Calculated properties

Crystal  Space group  System  Method  Remark  Result
Si2CN4  Aea2  interstitial Cu  HSE06  a lower state may be missing; less sure for a partly filled d or f shell; the host's gap may be too narrow; this method missed its lab check  transition level above valence band (+2/+1) 0.40 eV; transition level below conduction band (+2/+1) 5.38 eV; transition level above valence band (+1/-1) 3.82 eV; transition level below conduction band (+1/-1) 1.96 eV
gallium on the silicon site near the interface of SiO2 on polar-face Al0.25Ga0.75N  -  interface 2, Al0.25Ga0.75N (000-1) (N face)/amorphous SiO2, d = 1.2 Å into the SiO2, site bonded to 1 N + 3 O atoms  TASK  one site in one model; shallow levels aren't counted; includes a wider rearrangement of the stack  stable charge with the Fermi level at the VBM of Al0.25Ga0.75N 1 e; stable charge with the Fermi level at the CBM of Al0.25Ga0.75N -1 e
interstitial B at the NiAl(110)/N-terminated wurtzite AlN(000-1) coincidence interface  -  one solute per 0.93 nm² of interface, lattice-matched at 8:11 surface cells with a 12.4° twist, mismatch strain of 3.7% and -2.7% taken up by AlN  PBEsol  the same calculation in r2SCAN missed its lab check; an idealized interface, with no sites tried inside the AlN; the fracture surfaces are metastable; the conductor would break within itself first; includes a transfer of charge that parted faces wouldn't have  Rice-Wang change in the work of separation per solute atom (negative if embrittling) (solute on the AlN fracture surface) -4.52 eV
H2O on aluminum-terminated D0₂₃-structured ZrAl3(110)  -  -  r²SCAN+rVV10//rev-vdW-DF2  the same calculation in rev-vdW-DF2 missed its lab check on binding energies  harmonic free energy of adsorption at 10 Pa (200 °C) 0.40 eV; harmonic free energy of adsorption at 10 Pa (300 °C) 0.62 eV; harmonic free energy of adsorption at 10 Pa (400 °C) 0.83 eV
2×1-reconstructed Ge(001), otherwise H-terminated  -  reaction SiH2Cl2(g) → SiH2Cl* + Cl* (dissociative adsorption; SiH2Cl goes to the Ge atom and Cl to the Ga atom) at the two atoms of one dimer (bare Ge and bare Ga), 2.56 nm² surface cell  transition-state theory on HSE06-D3(BJ)//r²SCAN+rVV10 with a ωB97M-V cluster correction  r2SCAN+rVV10 missed its lab check on barriers  log10 of the rate of crossing the barrier in s⁻¹ (from the gas at 1 Torr, per free site, 300 °C) -0.3; log10 of the rate of crossing the barrier in s⁻¹ (from the gas at 1 Torr, per free site, 400 °C) -0.1; log10 of the rate of crossing the barrier in s⁻¹ (from the gas at 1 Torr, per free site, 500 °C) 0.2; log10 of the rate constant of crossing the barrier in s⁻¹ (from the adsorbed state, 300 °C) 5.5; log10 of the rate constant of crossing the barrier in s⁻¹ (from the adsorbed state, 400 °C) 6.5; log10 of the rate constant of crossing the barrier in s⁻¹ (from the adsorbed state, 500 °C) 7.3
gaseous Nb(iPr)F4⁻  -  doublet, anion of: tetrafluoro(isopropyl)niobium  ωB97X-D3(BJ)  -  largest F-Nb-F angle 178 degrees
Bi on 1L 1T-SnS2 (one adsorbed atom)  -  no reaction with the surface  r²SCAN+rVV10  this method missed its lab check; the intact adatom is only metastable  binding energy against the free atom (positive if bound) 0.62 eV
GaSb  F-43m  in shear on (111) along [11-2], other stresses relaxed  RPBE  -  true shear stress (at 1.4% shear strain) 0.32 GPa; true shear stress (at 3.5% shear strain) 0.79 GPa; true shear stress (at 7% shear strain) 1.48 GPa; true shear stress (at 10.5% shear strain) 2.07 GPa; true shear stress (at 14% shear strain) 2.55 GPa; true shear stress (at 17.5% shear strain) 2.95 GPa
the reaction MoF6* → MoF5* + F* on Si-terminated Mo3Si(110) precovered with 7.4 Cl per nm²  -  1.35 nm² cell  optB88-vdW//rev-vdW-DF2  the same calculation in rev-vdW-DF2 missed its lab check on clean surfaces' barriers; the layer rearranges into a higher form than its reference, and a lower one may exist; it binds differently on the clean surface  energy of the transition state less that on the clean surface, both relative to the gas 0.68 eV
HfZrO4  Pc  Y on Hf's site next to a vacancy of O, polar orthorhombic phase, Hf and Zr in alternate (001) planes, charge -1, on the O site with 2 Hf at 2.12 to 2.24 Å and 2 Zr at 2.15 to 2.26 Å  r2SCAN  the vacancy's electrons may be shared out unevenly  Bader charge of O (one atom 2.9 Å from the defect's centre) -1.36 e; Bader charge of Zr (one atom 3.0 Å from the defect's centre) 2.44 e; Bader charge of O (one atom 3.2 Å from the defect's centre) -1.33 e; Bader charge of O (mean over 2 atoms 3.3 Å from the defect's centre) -1.35 e; Bader charge of O (mean over 2 atoms 3.4 Å from the defect's centre) -1.35 e; Bader charge of Zr (one atom 3.6 Å from the defect's centre) 2.66 e
solution equilibrium [Sc(SO4)(H2O)5]^+ + SO4^2- <=> [Sc(SO4)2(H2O)4]^- + H2O (water as solvent)  -  ligand, in any protonation state: sulfate  PBE0-D3(BJ)/SMD//B3LYP-D4 with 12 explicit outer waters  the same calculation in ωB97M-V/SMD missed its lab check; the method's mean absolute error on like measurements is 3.3 log units  log10 of the binding constant at 25 °C 3.8
the transition state in the aqueous cleavage of the Ge-Ge bond of GeH3-GeH3 (a cluster model of germanium) by HF with H3O⁺  -  3 further explicit waters, etchant at 1 mol/L, its parts already together, direct path with no adduct; at this point: Ge-F forms, Ge-Ge breaks and 3 H transfers  B3LYP-D4/C-PCM  -  Ge-Ge distance (bond to the leaving group) 3.249 Å; magnitude of the imaginary frequency 93 cm-1; Ge-F distance (forming bond) 1.872 Å; angle between the forming bond and the bond to the leaving group 168 degrees
rutile tin(IV) oxide  -  Zn substituting for Sn (ZnSn), charge 0, spin 1, about C2v symmetry, nucleus: Sn with 6 O at 2.01 to 2.08 Å, 4.71 Å from the atom with the most spin, mean of 2 alike  r²SCAN on HSE06 geometries  a lower, rearranged state exists  net spin on the atom (in its Voronoi cell) -0.001 electrons
wet H3PO4 etch of the Si-O bond in SiH(CH3)2-OSiH3, a cluster representing a silylated oxide or low-k film  -  3 additional explicit water molecules, 1 M etchant, direct pathway without adduct formation  PBE0-D3(BJ)/SMD//B3LYP-D4  this method missed its lab check; the change with temperature is unreliable  log10 of the Eyring rate per bond in s⁻¹ (80 °C, 1 mol/L of etchant) -1.8; log10 of the Eyring rate per bond in s⁻¹ (160 °C, 1 mol/L of etchant) -0.8
dimerized Ge(100)-(2×1) slab with one Ge–OH and one Ge–H bond per dimer (all Ge–OH on the same side of the row)  -  band of the Hf-O stretch of OH bonded to Ge and Hf (mixed with the antisymmetric Hf-Cl stretch of Cl bonded to Hf; one mode per cell) at the reacting site after the step O-H* + HfCl4 → O-HfCl3* + HCl, cell area 1.3 nm²  PBEsol  not checked against measurements; the product may have lower forms  infrared intensity (per cell, field normal to the surface) 1.7 km/mol
thermal ALD of Co on Co(0001) from Co(iPr-amd)2, then O2, then CH3OH  -  doses: 10 Pa for 2 s then 100 Pa for 10 s then 100 Pa for 10 s, with 5 s purges, iPr-amd: N,N'-diisopropylacetamidinate  a mean-field microkinetic model on RPBE//rev-vdW-DF2 (worse than guessing on published processes)  this model missed its lab check; the precursor already loosens a ligand as it lands; the model has no sink for the precursor's carbon, so any that stays limits growth; the precursor may be bound too weakly, as this method favours another spin; saturation is unsure, as dense layers rebuild the surface; no growth of Co, with solid Co3O4 favoured; that may be false, as this functional puts deposition too far uphill  net Co growth per cycle (100 °C) 0.00 atoms/nm²; net Co growth per cycle (200 °C) 0.00 atoms/nm²; net Co growth per cycle (300 °C) 0.00 atoms/nm²; net Co growth per cycle (400 °C) 0.00 atoms/nm²